First-principles data

Crystal & System & Functional & Remark & Ir 4f core-level binding energy shift relative to substitutional Ir on the Al site in charge state 0 [eV] \\
\hline
α-Al2O3 & interstitial Ir atom (Ir_i), charge +1, atom: Ir with 6 O at 2.01 to 2.54 Å and 2 Al at 2.20 to 2.36 Å, part of the defect & HSE06 ΔSCF on r2SCAN geometries & such values missed their lab check, which had only other elements; the frozen core may make Ir's shifts too large & -1.61 \\